trigonal barium ruthenium platinum oxide BaRuPtO<sub>6</sub>(11-20) surface (#149), film thickness 10.5 Å by PBEsol+DMFT → largest persistent d-electron local moment in the paramagnet 2.115 Bohr magnetons, largest equal-time local magnetic moment of any d shell 2.504 Bohr magnetons
MgZn2SSe2 (Imm2), (100) surface, 9.9 Å film by r2SCAN → IP 6.07 eV
monoclinic molybdenum rhenium sulfide MoReS<sub>4</sub> (#6), nanosheet, 1L nanosheet by rVV10 → IP 4.86 eV
BaSr<sub>8</sub>Ca<sub>4</sub> intermetallic, (100) slab, approximately 7 Å thick, indexed in the unit cell of the ordered structure by EV93 → DOS near E<sub>F</sub> (about ±0.2 eV) 1.343 states/eV per atom
trigonal niobium vanadium carbide NbVC (#156) by optB88-vdW → DOS near E<sub>F</sub> (about ±0.4 eV) 0.644 states/eV per atom
orthorhombic Sc<sub>2</sub>S<sub>2</sub>Te(010) surface (#71), film thickness 7.6 Å by HISS → theoretical smallest valence-to-conduction band gap at the same k-point 2.478 eV
WMoS<sub>3</sub>Se, bromine atom occupying a selenium lattice site (Br<sub>Se</sub>) in a sheet, 1 out of 6 by rev-vdW-DF2 → theoretical largest gap near E<sub>F</sub> 1.314 eV, theoretical energy gap between occupied and unoccupied states 0.000 eV
rhombohedral tantalum(IV) selenide (#166), nanosheet, 3 ML by rVV10 → DOS near E<sub>F</sub> (about ±0.2 eV) 0.593 states/eV per atom
rhombohedral Ga<sub>5</sub>N<sub>4</sub>As (#160), phosphorus atom occupying a nitrogen lattice site (P<sub>N</sub>) (site 2 of 4), 1 out of 16 by N12 (remark: doubtful: it includes the strain energy of another functional's geometry) → substitutional energy 1.05 eV
hexagonal Ti<sub>4</sub>AuAsN<sub>2</sub> (#187) by SevenNet-l3i5 (machine-learned potential) → ΔH<sub>f</sub> -1.23 eV/atom
Ag4PdSn (C2) by PET-MAD-S 1.6 (machine-learned potential) → ΔH<sub>f</sub> -0.07 eV/atom
tetragonal HfRuPdGa intermetallic (#119), (100)-oriented surface, film thickness 8.4 Å by HSE06 → theoretical energy gap 0.00 eV
monoclinic nickel aluminum telluride Ni<sub>6</sub>AlTe<sub>2</sub> (#8), neutral tellurium interstitial (Te<sub>i</sub>), calculated in a cell of 36 atoms by PBEsol → DOS near E<sub>F</sub> (about ±0.4 eV) 0.674 states/eV per atom
tetragonal lead cadmium telluride Pb<sub>6</sub>CdTe<sub>7</sub> (#139), gallium atom occupying a lead lattice site (Ga<sub>Pb</sub>) (site 2 of 3), 1 out of 12 by LDA → theoretical energy gap between occupied and unoccupied states 0.000 eV
rhombohedral titanium niobium carbide TiNb<sub>5</sub>C<sub>3</sub> (#146) by SOGGA → DOS near E<sub>F</sub> (about ±0.4 eV) 0.619 states/eV per atom
cubic francium palladium bromide Fr<sub>2</sub>PdBr<sub>6</sub> (#225), neutral francium-site vacancy (V<sub>Fr</sub>), calculated in a cell of 36 atoms by PBEsol (remark: doubtful) → net μ<sub>spin</sub> per cell 0.979 Bohr magnetons
rhombohedral tantalum niobium chromium carbide Ta<sub>2</sub>Nb<sub>2</sub>CrC<sub>5</sub> (#166) by r2SCAN+rVV10 → DOS near E<sub>F</sub> (about ±0.4 eV) 0.293 states/eV per atom, spin polarization P close to the Fermi level -0.03 %, largest atomic spin magnetic moment 2.259 Bohr magnetons
cubic Mn<sub>4</sub>GeS<sub>8</sub>(001) surface (#216), film thickness 9.3 Å by LDA → DOS near E<sub>F</sub> (about ±0.2 eV) 0.513 states/eV per atom, spin polarization P close to the Fermi level 42.03 %, largest atomic spin magnetic moment 3.918 Bohr magnetons
tetragonal RhNiCu<sub>2</sub> intermetallic (#119) by r2SCAN → volume per atom 11.9 Å3/atom
monoclinic yttrium indium sulfide Y<sub>4</sub>InS<sub>2</sub> (#11), neutral yttrium-site vacancy (V<sub>Y</sub>) (4-fold site), calculated in a cell of 28 atoms by r2SCAN → mean outward relaxation of the nearest neighbours around the defect 0.057 Å, maximum atomic displacement in the host lattice 0.180 Å
C14 Be<sub>2</sub>W (#194), chromium atom occupying a tungsten lattice site (Cr<sub>W</sub>), 1 out of 12 by LDA (remark: doubtful: it includes the strain energy of another functional's geometry) → substitutional energy 0.49 eV
trigonal tin platinum selenide SnPt<sub>4</sub>Se<sub>10</sub> (#164) by r2SCAN → DOS near E<sub>F</sub> (about ±0.4 eV) 0.154 states/eV per atom
tetragonal Cu<sub>4</sub>Zn<sub>3</sub> intermetallic (#139) by HISS → DOS near E<sub>F</sub> (about ±0.4 eV) 0.199 states/eV per atom
trigonal HfNbCN (#156) by rev-vdW-DF2 → DOS near E<sub>F</sub> (about ±0.4 eV) 0.341 states/eV per atom